Crystal & Symmetry & Functional & Drude plasma energy ħω_p [eV] \\
\hline
W2N3 & P63/mmc & r2SCAN, from the optical spectrum & 3.72 \\
tetragonal TaZr4C4 & I4/m, No. 87 & r2SCAN+rVV10, from the optical spectrum & 3.71 \\
Y2Fe2Ni15 & R-3m & r2SCAN, from the optical spectrum & 3.28 \\
Ni6ZnSn & P-6m2 & r2SCAN, from the optical spectrum & 2.57 \\